1. Cu2CrSe4 (space group I-42m), +1% uniaxial strain along [001]: rev-vdW-DF2 E_strained − E_unstrained 0.141 meV per atom, uniaxial stress σ (positive in tension) 0.290 GPa
2. InGa6N3As4 (space group R3m): r²SCAN density 5.677 g/cm^3, nearest-neighbor distance averaged over all atoms 2.160 angstrom, lattice parameter a 3.721 angstrom, unit cell dimension c 64.03 angstrom, ⟨d⟩ from the N site to its 4 NNs 2.151 angstrom